* monoclinic HfO2 (P2_1/c), vanadium on the hafnium site, charge +2, spin 1/2, about C1 symmetry, nucleus: Hf with 7 O at 2.02 to 2.21 Å, 2.19 Å from the atom with the most spin: r²SCAN on HSE06 geometries (remark: hardly checked against measurements for such a metal; a lower, rearranged state exists; the isotropic part lacks core polarization) isotropic ¹⁷⁷Hf hyperfine coupling a -15.7 MHz, axial ¹⁷⁷Hf hyperfine coupling b (A∥ = a + 2b) -0.68 MHz